DFT results

Formula  Space group  System  Theory  Remark  Result
In1 Sb1  -  (110)-oriented film, about 9 Å thick, with As for the outermost Sb  DFT-PBE  -  mean distance to the nearest neighbour 2.743 Å; height between the outermost atoms 7.151 Å; distance from a replaced site to the nearest atom of the rest of the film 2.688 Å
anti-rutile Ti2N  -  (100) facet, 12.4 Å film  DFT-PBE  -  mean distance to the nearest neighbour 2.059 Å; distance between the film's outermost nuclei 11.38 Å; shortest distance between two atoms 1.978 Å
hexagonal CdS  -  (11-20) facet, 10.3 Å film  DFT-r2SCAN  -  mean distance to the nearest neighbour 2.498 Å; distance between the film's outermost nuclei 8.582 Å; shortest distance between two atoms 2.449 Å
pyrite-type PdSe2  -  (110) facet, 6.6 Å film  DFT-PBE  -  mean distance to the nearest neighbour 2.432 Å; distance between the film's outermost nuclei 6.386 Å; shortest distance between two atoms 2.374 Å
Zr4CP4  I4/mmm  (100) surface, 9.2 Å film  DFT-PBEsol  -  mean distance to the nearest neighbour 2.393 Å; distance between the film's outermost nuclei 7.664 Å; shortest distance between two atoms 2.043 Å
tetragonal C2 Nb1 Ta1  P4/mmm  (110) facet, 6.7 Å film  DFT-PBEsol  -  mean distance to the nearest neighbour 2.153 Å; distance between the film's outermost nuclei 4.644 Å; shortest distance between two atoms 2.075 Å
Bi3Sb3Se4Te5  Cm  sheet, 2 layers  PBE+D3(BJ)  -  mean distance to the nearest neighbour 2.958 Å; height between the outermost atoms 17.18 Å; mean spacing of the layers 9.901 Å
beta-MoSi2  -  (0001) facet, 8.8 Å film  DFT-PBE  -  mean distance to the nearest neighbour 2.502 Å; distance between the film's outermost nuclei 6.689 Å; shortest distance between two atoms 2.453 Å
orthorhombic Ge2 Se1 Te1  Pmc21  two-dimensional crystal, 2 layers  rev-vdW-DF2  doubtful: the cells may differ in a second way, such as a distortion that only some of them made, so their differences needn't come from the stated change  mean distance to the nearest neighbour 2.657 Å; height between the outermost atoms 8.848 Å; mean spacing of the layers 5.970 Å
fluorite-type PtSn2  -  (111) facet, 3.8 Å film  DFT-PBE  -  mean distance to the nearest neighbour 2.811 Å; distance between the film's outermost nuclei 1.747 Å; shortest distance between two atoms 2.811 Å
orthorhombic Hf1 O4 Sn1  Cmmm  (010) facet, 10.2 Å film  DFT-PBEsol  -  mean distance to the nearest neighbour 2.022 Å; distance between the film's outermost nuclei 9.512 Å; shortest distance between two atoms 1.980 Å
GaAlN2  R-3m  (11-20) surface, 7.3 Å film  DFT-PBEsol  -  mean distance to the nearest neighbour 1.980 Å; distance between the film's outermost nuclei 5.776 Å; shortest distance between two atoms 1.925 Å
orthorhombic Ge1 Pd2 Si1  Pmc21  (010) facet, 12.3 Å film  DFT-PBEsol  -  mean distance to the nearest neighbour 2.435 Å; distance between the film's outermost nuclei 11.04 Å; shortest distance between two atoms 2.359 Å
zinc-blende AlAs  -  (110) facet, 10.0 Å film  DFT-PBEsol  -  mean distance to the nearest neighbour 2.443 Å; distance between the film's outermost nuclei 8.481 Å; shortest distance between two atoms 2.423 Å
tetragonal Co4 Fe1  I4/mmm  (110) facet, 7.1 Å film  DFT-PBE  -  mean distance to the nearest neighbour 2.440 Å; distance between the film's outermost nuclei 5.335 Å; shortest distance between two atoms 2.418 Å
orthorhombic Cd3 Hg1 Mg1 Te5  Imm2  (100) facet, 9.4 Å film  DFT-PBE  -  mean distance to the nearest neighbour 2.803 Å; distance between the film's outermost nuclei 7.549 Å; shortest distance between two atoms 2.766 Å
Mg1 O1  -  (110)-oriented film, about 14 Å thick, with Zn for the outermost Mg  DFT-PBE  -  mean distance to the nearest neighbour 2.089 Å; height between the outermost atoms 11.89 Å; distance from a replaced site to the nearest atom of the rest of the film 2.088 Å
tetragonal Ag3 Li1  I4/mmm  (100) facet, 3.9 Å film  DFT (LDA)  -  mean distance to the nearest neighbour 2.704 Å; distance between the film's outermost nuclei 2.343 Å; shortest distance between two atoms 2.682 Å
pyrite-type OsS2  Pa-3  (001) surface, 8.5 Å film  DFT-PBE  -  mean distance to the nearest neighbour 2.264 Å; distance between the film's outermost nuclei 6.920 Å; shortest distance between two atoms 2.220 Å
monoclinic Al4 Co3  C2/m  (001) facet, 9.0 Å film  DFT-PBEsol  -  mean distance to the nearest neighbour 2.363 Å; distance between the film's outermost nuclei 7.412 Å; shortest distance between two atoms 2.337 Å
delafossite PdCoO2  -  (11-20) facet, 4.3 Å film  DFT-PBE  -  mean distance to the nearest neighbour 1.882 Å; distance between the film's outermost nuclei 2.804 Å; shortest distance between two atoms 1.833 Å
α-CsCl  -  (110) facet, 11.5 Å film  DFT-PBEsol  -  mean distance to the nearest neighbour 3.469 Å; distance between the film's outermost nuclei 8.536 Å; shortest distance between two atoms 3.465 Å
InGa3As3Sb  Cm  (010) surface, 4.2 Å film  DFT-PBEsol  -  mean distance to the nearest neighbour 2.457 Å; distance between the film's outermost nuclei 3.209 Å; shortest distance between two atoms 2.399 Å
cubic Pt  Fm-3m  (110) facet, 5.6 Å film  DFT-PBE  -  mean distance to the nearest neighbour 2.691 Å; distance between the film's outermost nuclei 3.972 Å; shortest distance between two atoms 2.691 Å